Simulation summary

When Sn6GeF16 in C2/c is calculated with r²SCAN+rVV10 shifted to the HSE06 gap, the direct absorption onset at α = 1 μm⁻¹ is 4.72 eV, the calculated absorption threshold measured from the band-gap energy is 0.02 eV, the direct absorption onset at α = 10 μm⁻¹ is 5.33 eV, the direct-transition absorption coefficient α(589 nm) is 0.00 per μm and the η_max of an ideal 0.5 μm thick solar cell (direct transitions only) is 0.0 %. When CsTlBeBr4 in P21/m is calculated with r²SCAN+rVV10 shifted to the HSE06 gap, the direct absorption onset at α = 1 μm⁻¹ is 4.53 eV, the calculated absorption threshold measured from the band-gap energy is 0.06 eV, the direct absorption onset at α = 10 μm⁻¹ is 5.23 eV, the direct-transition absorption coefficient α(589 nm) is 0.00 per μm and the η_max of an ideal 0.5 μm thick solar cell (direct transitions only) is 0.0 %. When Bi2ZnZrO6 in R3 is calculated with r²SCAN shifted to the HSE06 gap, the direct absorption onset at α = 1 μm⁻¹ is 4.39 eV, the calculated absorption threshold measured from the band-gap energy is 0.13 eV, the direct absorption onset at α = 10 μm⁻¹ is 4.47 eV, the direct-transition absorption coefficient α(589 nm) is 0.00 per μm and the η_max of an ideal 0.5 μm thick solar cell (direct transitions only) is 0.0 %. We ran r²SCAN shifted to the HSE06 gap on BaPb3Br4F4 in P4mm and found that its direct absorption onset at α = 1 μm⁻¹ is 4.71 eV, its calculated absorption threshold measured from the band-gap energy is 0.80 eV, its direct absorption onset at α = 10 μm⁻¹ is 4.87 eV, its direct-transition absorption coefficient α(589 nm) is 0.00 per μm and its η_max of an ideal 0.5 μm thick solar cell (direct transitions only) is 0.0 %. We ran r²SCAN+rVV10 shifted to the HSE06 gap on C10H11MnO3 in P21/m and found that its direct absorption onset at α = 1 μm⁻¹ is 5.03 eV, its calculated absorption threshold measured from the band-gap energy is 0.03 eV, its direct absorption onset at α = 10 μm⁻¹ is 5.08 eV, its direct-transition absorption coefficient α(589 nm) is 0.00 per μm and its η_max of an ideal 0.5 μm thick solar cell (direct transitions only) is 0.0 %. When Rb2SnO3 in Cmcm is calculated with r²SCAN shifted to the HSE06 gap, the direct absorption onset at α = 1 μm⁻¹ is 4.17 eV, the calculated absorption threshold measured from the band-gap energy is 0.23 eV, the direct absorption onset at α = 10 μm⁻¹ is 4.97 eV, the direct-transition absorption coefficient α(589 nm) is 0.00 per μm and the η_max of an ideal 0.5 μm thick solar cell (direct transitions only) is 0.0 %. We ran r²SCAN+rVV10 shifted to the HSE06 gap on C10H10Cl2N6O in P-1 and found that its direct absorption onset at α = 1 μm⁻¹ is 4.50 eV, its calculated absorption threshold measured from the band-gap energy is 0.04 eV, its direct absorption onset at α = 10 μm⁻¹ is 4.57 eV, its direct-transition absorption coefficient α(589 nm) is 0.00 per μm and its η_max of an ideal 0.5 μm thick solar cell (direct transitions only) is 0.0 %. We ran r²SCAN shifted to the HSE06 gap on alpha-SrUO4 and found that its direct absorption onset at α = 1 μm⁻¹ is 3.89 eV, its calculated absorption threshold measured from the band-gap energy is 0.35 eV, its direct absorption onset at α = 10 μm⁻¹ is 3.90 eV, its direct-transition absorption coefficient α(589 nm) is 0.00 per μm and its η_max of an ideal 0.5 μm thick solar cell (direct transitions only) is 0.1 %. We ran r²SCAN shifted to the HSE06 gap on K2TeO3 in P-3 and found that its direct absorption onset at α = 1 μm⁻¹ is 4.98 eV, its calculated absorption threshold measured from the band-gap energy is 0.22 eV, its direct absorption onset at α = 10 μm⁻¹ is 5.15 eV, its direct-transition absorption coefficient α(589 nm) is 0.00 per μm and its η_max of an ideal 0.5 μm thick solar cell (direct transitions only) is 0.0 %. When ZnNi9O10 in P-1 is calculated with r²SCAN+U shifted to the HSE06 gap, the direct absorption onset at α = 1 μm⁻¹ is 4.74 eV, the calculated absorption threshold measured from the band-gap energy is 0.56 eV, the direct absorption onset at α = 10 μm⁻¹ is 5.00 eV, the direct-transition absorption coefficient α(589 nm) is 0.00 per μm and the η_max of an ideal 0.5 μm thick solar cell (direct transitions only) is 0.0 %. When C9H6N3O7Tb in P-1 is calculated with r²SCAN+rVV10 shifted to the HSE06 gap (remark: 4f levels left out), the direct absorption onset at α = 1 μm⁻¹ is 3.27 eV, the calculated absorption threshold measured from the band-gap energy is 0.02 eV, the direct absorption onset at α = 10 μm⁻¹ is 3.40 eV, the direct-transition absorption coefficient α(589 nm) is 0.00 per μm and the η_max of an ideal 0.5 μm thick solar cell (direct transitions only) is 2.4 %. We ran r²SCAN shifted to the HSE06 gap on Zn2(HPO3)2·5H2O in P-1 and found that its direct absorption onset at α = 1 μm⁻¹ is 7.61 eV, its calculated absorption threshold measured from the band-gap energy is 0.54 eV, its direct absorption onset at α = 10 μm⁻¹ is 8.02 eV, its direct-transition absorption coefficient α(589 nm) is 0.00 per μm and its η_max of an ideal 0.5 μm thick solar cell (direct transitions only) is 0.0 %. We ran r²SCAN+rVV10 shifted to the HSE06 gap on Rb2SiSeS2 in C2/m and found that its direct absorption onset at α = 1 μm⁻¹ is 4.20 eV, its calculated absorption threshold measured from the band-gap energy is 0.69 eV, its direct absorption onset at α = 10 μm⁻¹ is 4.60 eV, its direct-transition absorption coefficient α(589 nm) is 0.00 per μm and its η_max of an ideal 0.5 μm thick solar cell (direct transitions only) is 0.0 %. When LaHSe in P63/mmc is calculated with r²SCAN shifted to the HSE06 gap, the direct absorption onset at α = 1 μm⁻¹ is 3.40 eV, the calculated absorption threshold measured from the band-gap energy is 0.48 eV, the direct absorption onset at α = 10 μm⁻¹ is 3.73 eV, the direct-transition absorption coefficient α(589 nm) is 0.00 per μm and the η_max of an ideal 0.5 μm thick solar cell (direct transitions only) is 1.7 %. We ran r²SCAN+U shifted to the HSE06 gap on Na2CeNiF8 in P-1 and found that its direct absorption onset at α = 1 μm⁻¹ is 3.17 eV, its calculated absorption threshold measured from the band-gap energy is 0.18 eV, its direct absorption onset at α = 10 μm⁻¹ is 4.44 eV, its direct-transition absorption coefficient α(589 nm) is 0.00 per μm and its η_max of an ideal 0.5 μm thick solar cell (direct transitions only) is 2.8 %. When CaNpZr2O8 in Cmmm is calculated with r²SCAN shifted to the HSE06 gap, the direct absorption onset at α = 1 μm⁻¹ is 4.08 eV, the calculated absorption threshold measured from the band-gap energy is 0.49 eV, the direct absorption onset at α = 10 μm⁻¹ is 4.51 eV, the direct-transition absorption coefficient α(589 nm) is 0.00 per μm and the η_max of an ideal 0.5 μm thick solar cell (direct transitions only) is 0.2 %.